Simulation summary

Crystal, Symmetry, System, Method, Ground-state direct-exciton binding energy [eV], Energy of the first bright exciton [eV], 589 nm refractive index with excitonic contributions included
C3H12AlN, R3m, at 2 GPa, HSE06+BSE, 1.728, 5.112, 1.736
B2S2O9, C2, under 6 GPa, HSE06+BSE, 2.220, 7.797, 1.706